Formula; Method; Remark; 298 K reaction enthalpy [kJ/mol]
gas-phase silylation Mo((CH3)3CN)2(N(CH3)2)2 + SiH4 → Mo((CH3)3CN)2(N(CH3)2)(SiH3) + HN(CH3)2; PW6B95-D3(BJ)//ωB97X-D3(BJ); not checked against measurements; 23.9